First-principles data

crystal  symmetry  case  method  remark  interatomic distance of the Nb-Nb neighbours stretched most by the load at 17.5% strain in shear [Å]  interatomic distance of the Nb-Nb neighbours stretched most by the load at 21% strain in shear [Å]  interatomic distance of the Nb-Nb neighbours stretched most by the load at 22.8% strain in shear [Å]  interatomic distance of the Nb-Nb neighbours stretched most by the load at 24.5% strain in shear [Å]
Nb  Im-3m  in shear on (110) along [1-11], other stresses relaxed  DFT-r2SCAN  the structure may change to another form before the highest stress  3.086  3.122  3.137  3.148